formula & space group & system & theory & remark & calculated direct gap E$_g$,dir [eV] & expt. \\
\hline
Sb$_2$S$_3$ & P2$_1$/m & two-dimensional (2D) nanosheet, 3-layer & r2SCAN+D3(BJ) & - & 1.252 & bulk Sb2S3 (Pnma): smallest direct gap = 1.72 eV (single crystal, direct, optical absorption) \\
CsC2N5 & C2/c & (001) surface, 15.0 Å film & PBEsol & - & 4.228 & - \\
InGa$_4$Sb$_5$ & Imm2 & - & HSE06 & - & 0.587 & - \\
In2BSb3 & I-4m2 & (100) surface, 8.5 Å film & HSE06 & doubtful & 0.239 & - \\
KIrS$_2$(11$\bar{2}$0) surface & P$\bar{3}$m1 & d$_{slab}$ = 11.0 Å & HSE06 & - & 1.390 & - \\
TaTe$_4$I & P$\bar{1}$ & - & HSE06+D3 & - & 0.840 & - \\
Cs$_2$CaF$_4$(001) surface & I4/mmm & d$_{slab}$ = 22.1 Å & HSE06 & - & 6.988 & - \\
SnPtO$_4$ & C2/m & two-dimensional (2D) nanosheet, 3-layer & rVV10 & - & 1.969 & - \\